Simulation summary

crystal; system; functional; remark; length of the new Ga-Si bond in the product [Å]; length of the new C-Si bond in the product [Å]
otherwise H-covered Si(001)-2×1 with rebonded SB steps; reaction Ga(CH3)3(g) → Ga(CH3)2* + CH3* (dissociative adsorption) at the two atoms of the upper terrace's last dimer (bare Si and bare Si), 4.73 nm² cell; r²SCAN+rVV10; a bare dimer is flat rather than buckled in some state; 2.40; 1.89